Calculations on tetragonal manganese telluride [I-4m2, tetragonal] with DFT (r2SCAN) yield a magnetization M of 0.00 μB per atom.

Calculations on tetragonal CuCaGe [P4/nmm, tetragonal] with hybrid DFT (HSE06) yield a softest optical mode frequency at q = 0 (negative if unstable) of 79.51 cm^-1.